| Formula | Symmetry | Method | Free-carrier plasma frequency [eV] | RMS Fermi velocity [×10⁵ m/s] | ρ·λ [×10⁻¹⁶ Ω m²] | Lowest plasma frequency ω_p [eV] | Maximum Drude plasma frequency [eV] | ρλ product along the best axis [×10⁻¹⁶ Ω m²] |
|---|---|---|---|---|---|---|---|---|
| V5B2As | I4/mcm | DFT-r2SCAN | 2.72 | 3.08 | 22.2 | 2.64 | 2.87 | 20.1 |